Simulation summary

Calculations on the SiIOH_ads → OH_ads + SiI_ads step on the Ru/Si-terminated surface of CsCl-type RuSi(110) with rev-vdW-DF2 (remark: not checked against measurements) yield a reaction energy with each species adsorbed separately of 0.73 eV.
With rev-vdW-DF2, we obtain for the reaction CH3CH2C(O)CHCHCHCH* + O* → CH3CH2C(O)CCHCHCH* + OH* on Co(0001) (remark: not checked against measurements) a reaction energy with each species adsorbed separately of 0.15 eV.
With RPBE//rev-vdW-DF2, we obtain for the reaction Co(tmeda)Cl2* + SiI3* → Co(tmeda)Cl* + SiClI3* on Si-terminated CoSi2(111) (tmeda: tetramethylethylenediamine) (remark: this method puts whole depositions too far uphill) a reaction energy with each species adsorbed separately of 0.25 eV.
Calculations on CH2CCHCCH2(a) → CH2CCHCCH(a) + H(a) on the Al-terminated (100) face of RuAl with r2SCAN+rVV10//rev-vdW-DF2 (remark: not checked against measurements) yield a reaction energy with each species adsorbed separately of 0.09 eV.
With rev-vdW-DF2, we obtain for NbI4(a) → NbI3(a) + I(a) on the Si-terminated (10-12) face of NbSi2 (remark: this method puts whole depositions too far uphill; the surface itself rearranges) a reaction energy with each species adsorbed separately of -0.39 eV.
Calculations on the reaction N-H* + MoO2Cl2 → N-MoO2Cl* + HCl at a full inhibitor layer of butylamine (bound by BuNH2 → C4H11N*; 1.7 per nm²), less one molecule per cell, on a-Si3N4 surface bearing 4.3 NH2 groups and 4.3 NH groups per nm² (1.16 nm² surface unit cell) with optB88-vdW//r2SCAN+rVV10 (remark: not checked against measurements; its edge-sharing tetrahedra may be unusually reactive; one patch of a glass that a learned potential made; the slab has a lower form) yield an energy of the separated products relative to the separated reactants of -0.65 eV.
Calculations on the reaction Ru(C6H6)(chd) → Ru(C6H6)* + chd (with further changes of bonds; Ru(C6H6)(chd) = (benzene)(1,3-cyclohexadiene)ruthenium) on non-crystalline Al2O3 with 7.2 surface OH groups per square nanometer (1.11 nm² surface unit cell) with HSE06-D3(BJ)//r2SCAN+rVV10 (remark: not checked against measurements; one patch of a glass that a learned potential made; other bonds change too; the slab has a lower form) yield a ΔE_rxn (separated reactants → adsorbed products) of -0.44 eV, an energy of the separated products relative to the separated reactants of 0.16 eV and a desorption energy of the gaseous by-product of 0.60 eV.
Calculations on the reaction CHCHCC(C)O* + O* → CCHCC(C)O* + OH* on the Ir(211) surface with r2SCAN+rVV10//rev-vdW-DF2 (remark: not checked against measurements) yield a reaction energy with each species adsorbed separately of 0.16 eV.
Calculations on the reaction Ni(Cp)* + H* → Ni* + CpH* on Ni-terminated δ-Ni2Si(100) (axes b < a < c) with optB88-vdW//rev-vdW-DF2 (remark: this method puts whole depositions too far uphill) yield a reaction energy with each species adsorbed separately of -0.11 eV.
Calculations on the reaction TaF4* → TaF3* + F* on Al-terminated Al3Ta(110) with RPBE//rev-vdW-DF2 (remark: this method puts whole depositions too far uphill) yield a reaction energy with each species adsorbed separately of 0.22 eV.
Calculations on the reaction NH* + O* → OH* + N* on Si-terminated hexagonal MoSi2(10-11) with optB88-vdW//rev-vdW-DF2 (remark: not checked against measurements) yield a reaction energy with each species adsorbed separately of 0.83 eV.
Calculations on the reaction MoO2Cl2 → MoOCl2* + O* at a full inhibitor layer of pyridine (bound by pyridine → C5H4N* + ½ H2; 4.7 per nm²) on bare W(110) surface (1.48 nm² surface unit cell) with rev-vdW-DF2//r2SCAN+rVV10 (remark: not checked against measurements; the inhibitors move aside, over an unknown barrier) yield a ΔE_rxn (separated reactants → adsorbed products) of -1.21 eV.